First-principles data

DFT-r2SCAN gives the (100) surface of SrCaTe4 (space group P4/nbm) (6.8 Å film) an electron affinity χ of 4.0 eV.

DFT-HSE06 gives the Ge_Al defect (site 1 of 2) in orthorhombic Al3 Ir1 (space group Pnma) (1 out of 24) an average DOS within approximately ±0.4 eV of the Fermi level of 0.199 states/eV per atom.

BEEF-vdW predicts that a (001) film of TaPt2 (about 10 Å thick, with Ag for the outermost Pt) has a workfunction of 5.0 eV.

DFT-r2SCAN predicts that Y2VAsO8 (space group I-4) has a density of 5.081 g/cc, a nearest-neighbor distance averaged over all atoms of 1.822 angstrom, a length of lattice vector a of 5.020 angstrom, a length of lattice vector c of 11.20 angstrom, an average distance from V to its 4 nearest neighbors of 1.730 angstrom and an average distance from As to its 4 nearest neighbors of 1.705 angstrom.

DFT-r2SCAN predicts that monoclinic Al5 As4 Ga3 Sb4 (space group Cm) has a calculated energy band gap of 0.4 eV.

DFT-PBEsol gives a (11-20) slab of trigonal In2 Mg7 (space group P-31m) (thickness t = 5.5 Å) (remark: doubtful: the cells may differ in a second way, such as a distortion that only some of them made, so their differences needn't come from the stated change) a workfunction of 3.8 eV.

vdW-DF3-opt1 predicts that a free-standing 2D crystal of tetragonal F4 In2 Pb1 (space group I4/mmm) (3 ML) has a cleavage energy Ecl of 0.4 J/m2.

DFT-HSE06 gives a (1 1 0) slab of orthorhombic Pd5 Sn1 (space group Cmme) (thickness t = 4.5 Å) a calculated energy band gap of 0.0 eV.

BLYP predicts that Lu substituting for Zr in ZrSiO4 (space group I41/amd) (1 in 8) (remark: doubtful) has a total magnetic moment per cell of 0.005 μ_B and a maximum local spin moment of 0.000 μ_B.

DFT (LDA) predicts that Ca substituting for Ru in RuB2 (space group Pmmn) (1 in 8) (remark: doubtful: it includes the strain energy of another functional's geometry) has a substitutional energy of 4.2 eV.

DFT-HSE06 predicts that a (0 1 0) slab of monoclinic Ag1 Au1 S2 (space group C2/m) (thickness t = 5.4 Å) has an average DOS within approximately ±0.2 eV of the Fermi level of 0.569 states/eV per atom.

PET-MAD-S 1.6 (machine-learned potential) predicts that monoclinic Ir1 Sn1 Te4 (space group C2/m) has a min. optical phonon freq. at Γ (imag. as negative) of 53.89 cm-1.

DFT-r2SCAN gives trigonal Cd1 S1 Se4 Te1 Zn5 (space group P3) an elastic-constant Debye temperature TD of 260.1 K.

DFT-HSE06 gives tetragonal Cs3 Ir1 O4 (space group I4/mmm) (remark: doubtful) a calculated largest gap near EF of 1.615 eV.

DFT-PBEsol predicts that a (1 0 0) slab of tetragonal Co1 Ni2 Pd1 (space group I-4m2) (thickness t = 3.6 Å) has a magnetization M of 1.0 μB/atom.

DFT-r2SCAN predicts that the In_Bi defect in rhombohedral Bi1 Co1 La3 (space group R-3m) (1 out of 7) has a length of lattice vector a of 7.516 angstrom, a length of lattice vector c of 9.200 angstrom, an average of the 12 shortest interatomic distances from the doping site of 3.716 angstrom and a relative change in volume per atom of -0.039 %.

DFT (LDA) predicts that the Pt_Al defect in trigonal Ag1 Al1 S2 (space group P3m1) (1 out of 9) (remark: doubtful) has a total magnetic moment per cell of 0.002 μ_B and a maximum local spin moment of 0.001 μ_B.

PBEsol+SOC predicts that the S_O defect (site 3 of 3) in rhombohedral B4 Fe3 La1 O12 (space group R32) (x_S = 8.33%) (remark: not the ground state) has a total magnetic moment per cell of 14.98 μ_B, a maximum local spin moment of 4.037 μ_B and a highest atom-resolved orbital moment mL in absolute value of 0.024 μ_B.

DFT-HSE06 predicts that a (11-20) slab of rhombohedral Al5 As2 P2 Sb1 (space group R3m) (thickness t = 4.0 Å) has an electron affinity χ of 3.5 eV.

DFT-r2SCAN gives a neutral Fe vacancy (site 1 of 2) in Sr2LaFe3O9 (space group P-3m1) (45-atom cell) an average DOS within approximately ±0.4 eV of the Fermi level of 0.142 states/eV per atom, a near-EF spin polarization of 5.95 %, a total magnetic moment per cell of 30.85 μ_B and a maximum local spin moment of 3.397 μ_B.

TPSS predicts that orthorhombic Cs1 H3 Na2 (space group Immm) has a calculated energy band gap of 3.2 eV.

MACE-MPA-0 (machine-learned potential) predicts that VPd2NiGe2 (space group P-4m2) has a formation enthalpy of -0.3 eV per atom.

HISS gives triclinic Cu1 O4 Sr1 (space group P-1) a calculated smallest valence-to-conduction band gap at the same k-point of 2.821 eV.

optPBE-vdW gives the V_Hf⁰ defect (next to 6 N) in cubic B1 Hf4 N3 (space group Pm-3m) (32 atoms per supercell, pure elements as reference) a formation enthalpy of 2.6 eV.

r2SCAN+D3(BJ) predicts that monoclinic Nb2 Ru1 Ta2 (space group C2/m) (remark: doubtful: it includes the strain energy of another functional's geometry) has an excess enthalpy over a mechanical mixture of R-3m Nb₄Ru and R-3m Ta₄Ru of -43.84 meV/atom.

r2SCAN+rVV10 predicts that Co substituting for Ni (site 3 of 3) in La2Ni3P4 (space group P-4m2) (1 in 12) has a substitutional energy of 0.6 eV.

DFT-r2SCAN gives tetragonal Bi1 Zr8 (space group I4/mmm) a length of lattice vector a of 9.920 angstrom and a length of lattice vector c of 4.272 angstrom.

HISS predicts that the V_Ge⁰ defect in monoclinic Ca2 Ge1 Rh1 Sn1 (space group C2/m) (supercell size: 30 atoms) has an average DOS within approximately ±0.4 eV of the Fermi level of 0.369 states/eV per atom.

HSE03 predicts that a (0 1 0) slab of monoclinic Al4 Ga1 P2 Sb3 (space group Cm) (thickness t = 8.3 Å) has a calculated energy band gap of 1.3 eV.

DFT-PBEsol predicts that the (010) surface of Ba2YS3 (space group C2/m) (6.3 Å film) has a specific surface energy of 1.0 J/m2.

r2SCAN+rVV10 predicts that trigonal In2 Se4 Zn1 (space group P3m1) has an effective mass of electrons of 0.08 m0.

MACE-MPA-0 (machine-learned potential) gives rhombohedral Ag1 K2 Rb3 Sb2 (space group R-3m) (remark: without LO-TO splitting) a highest optical phonon frequency at Γ of 180 cm-1.